At the GGA-PBEsol level, hexagonal iron telluride (P63/mmc symmetry prior to optimization) shows a lattice constant a of 4.010 Å, a lattice constant c of 4.976 Å, a density of 8.792 g/cm³, a mean distance to the nearest neighbour of 2.558 Å and a shortest distance from Fe to another atom of 2.488 Å. As measured, it has a = 3.8, c = 5.651 Å (NiAs type, 298 K). As measured, FeTe (P4/nmm) has a density of 6.8 g/cm³.